Within r2SCAN+SOC, LaOs2Zn2C (P4/mmm) is found to have a density of electronic states g(E) within roughly 0.2 eV on either side of the Fermi level of 0.505 states/eV per atom. Al1 In1 O3 (#161) was studied in rev-vdW-DF2, where its theoretical electronic band gap equals 2.51 eV. Within r²SCAN, Fe4 Ge2 Ir1 Ni1 (#115) (remark: doubtful: it relaxed to a cell whose proportions differ from the given one's by over 8%) is found to have a density of electronic states g(E) within roughly 0.2 eV on either side of the Fermi level of 0.389 states/eV per atom, a spin polarization near the Fermi level of 2.76 % and a max. atomic spin moment ms of 2.979 μB. TiPtO4 (Imm2) was studied in PBEsol, where its V/N equals 10.6 Å3/atom. Within r²SCAN, Ge1 In1 Ti2 (#123) is found to have a V/N of 17.3 Å3/atom. Within HISS+SOC, Au4Pb (I4/m) (remark: doubtful: it relaxed to a cell whose proportions differ from the given one's by over 8%) is found to have a theoretical electronic band gap of 0.00 eV. Ni4Cd3Al (I4/mmm) (on the lattice of Pd4Cd3Al) was studied in MACE-MPA-0 (machine-learned potential), where its bulk modulus B0 equals 50 GPa. Al5 Cu3 (#47) was studied in r²SCAN, where its ρ equals 4.843 g/cm3, its mean distance to the closest neighbouring atom equals 2.659 Å, its lattice constant a equals 3.722 Å, its unit-cell parameter b equals 3.877 Å, its length of lattice vector c equals 7.736 Å and its average Cu-site bond length (12 nearest neighbors) equals 2.696 Å.